First-principles data

When Pb2SiGe2 in Cm (+2% uniaxial strain along [100]) is calculated with r2SCAN, the volume is 29 Å³ per atom.